DFT results

formula & symmetry & method & result \\
\hline
C13H15Cl2NO2 & P-1, triclinic & r²SCAN+rVV10 & N 2p orbital occupancy per atom 3.4; N 2p-band center vs. VBM (occupied states) -7.05 eV; Cl 3p orbital occupancy per atom 5.4; Cl 3p-band center vs. VBM (occupied states) -2.03 eV \\
Ga4PtBa & Pmma, orthorhombic & r2SCAN meta-GGA & Ba 5p orbital occupancy per atom 5.9; occupied Ba 5p band center relative to the Fermi level -13.92 eV; Pt 5d orbital occupancy per atom 8.9; occupied Pt 5d band center relative to the Fermi level -4.38 eV; Ga 4s orbital occupancy per atom 1.2; occupied Ga 4s band center relative to the Fermi level -6.16 eV \\
GaAu2 & P2_1/m, monoclinic & r2SCAN meta-GGA & Au 5d orbital occupancy per atom 9.6; occupied Au 5d band center relative to the Fermi level -4.81 eV; Ga 4s orbital occupancy per atom 1.4; occupied Ga 4s band center relative to the Fermi level -6.56 eV; Ga 4p orbital occupancy per atom 2.2; occupied Ga 4p band center relative to the Fermi level -4.14 eV \\
Ga2Zn2Ca & I4/mmm, tetragonal & r2SCAN meta-GGA & Zn 3d orbital occupancy per atom 9.9; occupied Zn 3d band center relative to the Fermi level -7.58 eV; Ga 4s orbital occupancy per atom 1.4; occupied Ga 4s band center relative to the Fermi level -6.20 eV; Ga 4p orbital occupancy per atom 2.8; occupied Ga 4p band center relative to the Fermi level -3.10 eV \\
Co3C2O10Se2 & C2/m, monoclinic & r²SCAN+U & O 2p orbital occupancy per atom 4.9; O 2p-band center vs. VBM (occupied states) -3.86 eV \\
Au9Cu2Ba & I4_1/amd, tetragonal & r2SCAN meta-GGA & Ba 5p orbital occupancy per atom 6.0; occupied Ba 5p band center relative to the Fermi level -13.57 eV; Cu 3d orbital occupancy per atom 9.8; occupied Cu 3d band center relative to the Fermi level -2.42 eV; Au 5d orbital occupancy per atom 9.8; occupied Au 5d band center relative to the Fermi level -4.47 eV \\
CaZn2As2O8 & P-1, triclinic & r2SCAN meta-GGA & O 2p orbital occupancy per atom 5.1; O 2p-band center vs. VBM (occupied states) -2.30 eV \\
Cs3AtO4 & Imm2, orthorhombic & r²SCAN+rVV10 & Cs 5p orbital occupancy per atom 5.9; Cs 5p-band center vs. VBM (occupied states) -7.85 eV; At 6p orbital occupancy per atom 2.2; At 6p-band center vs. VBM (occupied states) -4.90 eV; O 2p orbital occupancy per atom 5.0; O 2p-band center vs. VBM (occupied states) -1.94 eV \\
InVF6 & Fm-3m & r²SCAN+U & In 5s orbital occupancy per atom 0.4; In 5s-band center vs. VBM (occupied states) -7.76 eV; In 5p orbital occupancy per atom 0.5; In 5p-band center vs. VBM (occupied states) -5.79 eV; V 3d orbital occupancy per atom 2.9; V 3d-band center vs. VBM (occupied states) -2.30 eV \\
Bi9La2Ca & P4/mmm, tetragonal & r²SCAN+rVV10 & La 5d orbital occupancy per atom 2.1; La 4f orbital occupancy per atom 0.2; occupied La 4f band center relative to the Fermi level -1.13 eV; Bi 6s orbital occupancy per atom 1.8; occupied Bi 6s band center relative to the Fermi level -10.94 eV; Bi 6p orbital occupancy per atom 3.3 \\
Na2Al2SiS6 & Cc & r2SCAN meta-GGA & Al 3p orbital occupancy per atom 1.6; Si 3p orbital occupancy per atom 2.2; S 3p orbital occupancy per atom 4.8; S 3p-band center vs. VBM (occupied states) -1.83 eV \\
BiMgO2F & P21/m & r2SCAN meta-GGA & F 2p orbital occupancy per atom 5.8; F 2p-band center vs. VBM (occupied states) -2.94 eV \\
MnIn2IO8 & Cmmm & r2SCAN meta-GGA & I 5p orbital occupancy per atom 1.4; I 5p-band center vs. VBM (occupied states) -7.37 eV; O 2p orbital occupancy per atom 4.9; O 2p-band center vs. VBM (occupied states) -3.29 eV \\
Ca5LaTl6 & Cmmm & r2SCAN meta-GGA & Tl 6p orbital occupancy per atom 2.5; occupied Tl 6p band center relative to the Fermi level -1.51 eV \\
TiNiRuIr & Pmmm & r2SCAN meta-GGA & Ti 3d orbital occupancy per atom 2.9; occupied Ti 3d band center relative to the Fermi level -2.53 eV; Ni 3d orbital occupancy per atom 8.7; occupied Ni 3d band center relative to the Fermi level -2.07 eV; Ru 4d orbital occupancy per atom 7.3; occupied Ru 4d band center relative to the Fermi level -2.69 eV \\
V6ZnGa & Amm2 & r2SCAN meta-GGA & V 3d orbital occupancy per atom 4.0; occupied V 3d band center relative to the Fermi level -1.40 eV; Zn 3d orbital occupancy per atom 9.9; occupied Zn 3d band center relative to the Fermi level -7.19 eV; Ga 4s orbital occupancy per atom 1.2; occupied Ga 4s band center relative to the Fermi level -7.20 eV \\